When interstitial O2 in low-density a-InGaZnO4 (4.75 g/cm³) (charge -2, as a peroxide ion, with O bonded to Ga at 1.90 Å, In at 2.39 Å, and O bonded to Zn at 1.96 Å, Zn at 2.08 Å) is calculated with DFT (r2SCAN) (remark: a learned potential made the glass), the length of the O-O bond is 1.482 Å, the harmonic wavenumber of the highest localised defect vibration (host immobilised) is 877 cm-1 and the mean QTAIM charge of those O atoms is -0.71 e.

When a molecule of O2 occupying an interstice in an amorphous oxide of In and Zn in the atomic ratio 1:1 (charge 0, as a triplet O2 molecule, with O bonded to no metal, and O bonded to In at 2.41 Å, In at 2.62 Å) is calculated with DFT (r2SCAN) (remark: a learned potential made the glass), the length of the O-O bond is 1.237 Å, the harmonic wavenumber of the highest localised defect vibration (host immobilised) is 1345 cm-1 and the mean QTAIM charge of those O atoms is -0.15 e.